First-principles data

[1-210](10-16) symmetric tilt GB (tilt axis, then GB plane) in hcp Hf by r2SCAN => shortest Hf-Hf distance 2.90 Å